With PBEsol+SOC, we obtain for the (100) surface plane of Pd3Ni intermetallic (space group No. 139) (film 3.8 angstroms in thickness) a specific surface energy of 1.94 J m-2.
With DFT-LDA, we obtain for a neutral Zr-on-In antisite (Zr_In) in Zr3InCN (space group No. 164) (vs. pure elements, 36 atoms/cell) (remark: doubtful: it includes the strain energy of another functional's geometry) an E_f of 1.35 eV.
With HSE06 hybrid DFT, we obtain for the (100) surface plane of VPd intermetallic (space group No. 62) (film 4.6 angstroms in thickness) (remark: doubtful: it includes the strain energy of another functional's geometry) a specific surface energy of 1.38 J m-2.
With r2SCAN meta-GGA, we obtain for Be substituting for Cu in chalcopyrite CuInSe2 (space group I-42d) (10% Be) a unit-cell parameter a of 5.796 angstrom, a lattice parameter c of 11.70 angstrom, a mean distance between the dopant and its 4 nearest neighbours of 2.287 angstrom and a per-atom volume change ΔV/V_0 of -0.009 %.
Calculations on Nb-site Ta (Ta_Nb) in TiNb2Mo3 intermetallic (space group No. 123) (substituted fraction x = 1/8) with r2SCAN meta-GGA yield a unit-cell parameter a of 3.201 angstrom, a lattice parameter c of 9.574 angstrom, a mean distance between the dopant and its 8 nearest neighbours of 2.776 angstrom and a per-atom volume change ΔV/V_0 of 0.006 %.
Calculations on Pb5SnSeS5 (space group No. 6) with DFT (PBEsol) yield a calculated energy band gap of 0.00 eV.
With HSE06 hybrid DFT, we obtain for the (001) surface plane of lanthanum yttrium sulfide (LaYS3) (space group No. 11) (film 15.6 angstroms in thickness) a calculated E_g^dir of 2.059 eV.
Calculations on Sb substituting for Ti in Tl3TiOF5 (space group P1) (1 in 4) with HSE06 hybrid DFT yield a unit-cell parameter a of 6.150 angstrom, a cell length b of 6.366 angstrom, a lattice parameter c of 6.710 angstrom, a mean distance between the dopant and its 6 nearest neighbours of 2.073 angstrom and a per-atom volume change ΔV/V_0 of 2.542 %.
Calculations on mercury selenide (HgSe) (space group No. 31) with HSE06 hybrid DFT yield a calculated energy band gap of 0.78 eV. In the lab, HgSe (F-43m) shows a band gap of 0.0 eV (zero-gap material).
Calculations on Mg3BN3 (110) (space group No. 123) (film 10.9 angstroms in thickness) with BLYP yield an electron affinity χ of 2.84 eV.
Calculations on Ni-site Ag (Ag_Ni) in L10 NiPt (25% Ag substitution) with PBEsol+DMFT yield a largest persistent d-electron local moment in the paramagnet of 0.444 Bohr magnetons and a maximum instantaneous local moment of a d shell of 1.076 Bohr magnetons.
Calculations on the (110) surface plane of TiV2Ir intermetallic (space group No. 216) (film 4.3 angstroms in thickness) with PET-OMat-S (machine-learned potential) yield a specific surface energy of 2.26 J m-2.
Calculations on InGa2BAs4 (space group No. 160) with r2SCAN meta-GGA yield a unit-cell parameter a of 3.940 angstrom, a lattice parameter c of 39.08 angstrom, a D_calc of 5.355 g/cc, a ⟨d_NN⟩ of 2.341 angstrom and a shortest interatomic contact of 2.053 angstrom.
Calculations on the (11-20) surface of Li2TiN2 (space group P-3m1) (4.6 Å film) with DFT-LDA (remark: doubtful: it includes the strain energy of another functional's geometry) yield a specific surface energy of 2.28 J m-2.
With DFT (PBEsol), we obtain for a neutral Pb vacancy (V_Pb) (site 1 of 4) in Pb6SeTe5 (space group No. 47) (vs. pure elements, 24 atoms/cell) an E_f of 2.11 eV.
Calculations on barium magnesium fluoride (Ba2MgF6) (space group No. 164) with r2SCAN+SOC yield a calculated E_g^dir of 8.435 eV.
With r2SCAN meta-GGA, we obtain for B-site O (O_B) in niobium boride (NbB2) (space group No. 164) (substituted fraction x = 1/36) a unit-cell parameter a of 3.124 angstrom, a lattice parameter c of 3.302 angstrom and a per-atom volume change ΔV/V_0 of 0.904 %.
With DFT (PBEsol), we obtain for the (100) surface plane of potassium gadolinium telluride (KGdTe4) (space group No. 125) (film 13.5 angstroms in thickness) a ⟨d_NN⟩ of 2.984 angstrom, a distance between the top and bottom atomic planes of the slab of 12.06 angstrom and a shortest interatomic contact of 2.797 angstrom.
Calculations on F-site Se (Se_F) in RbH2OF (space group No. 62) (substituted fraction x = 1/8) with HSE06 hybrid DFT yield a calculated maximum bandgap in the neighbourhood of the Fermi energy of 2.987 eV, a calculated HOMO-LUMO gap of 1.798 eV, a net spin magnetization integrated over the cell of 1 Bohr magnetons and a maximum spin magnetic moment on a single atom of 0.469 Bohr magnetons.
With r2SCAN meta-GGA, we obtain for CoCu3 intermetallic (space group No. 187) a formation energy of 0.07 eV/atom.
Calculations on a neutral Zn-on-Sn antisite (9-fold site) in Co2ZnSn4 (space group R-3m) (28-atom cell) with HSE06 hybrid DFT yield a N(E) within ~0.4 eV of E_F of 0.406 states/eV per atom.
With MACE-MPA-0 (machine-learned potential), we obtain for HfFeIr2CoNiGa2 (space group No. 24) a formation energy of -0.44 eV/atom.
Calculations on the (001) surface plane of calcium manganese fluoride (CaMnF6) (space group No. 225) (film 8.1 angstroms in thickness) with HSE06 hybrid DFT yield a calculated energy band gap of 5.08 eV.
Calculations on PdPtSn intermetallic (space group No. 11) with r2SCAN meta-GGA yield a unit-cell parameter a of 4.076 angstrom, a cell length b of 3.907 angstrom, a lattice parameter c of 6.690 angstrom, a D_calc of 13.25 g/cc, a ⟨d_NN⟩ of 2.670 angstrom and a mean interatomic distance between palladium and its 11 nearest neighbouring atoms of 2.932 angstrom.
Calculations on N-site As (As_N) (site 2 of 2) in orthorhombic ZnSiN2 (space group No. 33) (substituted fraction x = 1/16) with PET-MAD-S 1.6 (machine-learned potential) yield a substitution energy E_sub of 4.10 eV.
With SG4, we obtain for TiMo8 intermetallic (space group No. 12) a N(E) within ~0.2 eV of E_F of 0.563 states/eV per atom.
Calculations on a neutral W-on-Ru antisite (site 1 of 3) in WMo2Ru5 (space group Fmm2) (32-atom cell, from the pure elements) with GAM (remark: doubtful: it includes the strain energy of another functional's geometry) yield an E_f of 1.03 eV.
With r2SCAN meta-GGA, we obtain for the (010) surface of RhBi2 (space group P21/c) (3.4 Å film) a N(E) within ~0.2 eV of E_F of 0.847 states/eV per atom.
Calculations on a neutral Sc vacancy (V_Sc) in Sc2IrAl intermetallic (space group No. 123) (32 atoms per supercell) with r2SCAN meta-GGA yield a mean outward NN displacement Δr around the defect of -0.078 angstrom and a maximum displacement of a host atom from its unrelaxed position of 0.554 angstrom.
Calculations on a neutral H interstitial (H_i) in ScRhIn5 intermetallic (space group No. 123) (vs. pure elements, 28 atoms/cell) with r2SCAN meta-GGA yield an E_f of 0.59 eV.
With GW (G₀W₀@r2SCAN), we obtain for a neutral F interstitial (F_i) in BiSF (space group No. 62) (24 atoms per supercell) (remark: doubtful) a calculated maximum bandgap in the neighbourhood of the Fermi energy of 1.320 eV.
With DFT (PBEsol), we obtain for a neutral As vacancy (V_As) (next to 4 In) in ordered In0.8Ga0.2As (space group No. 82) (vs. pure elements, 40 atoms/cell) an E_f of 2.45 eV.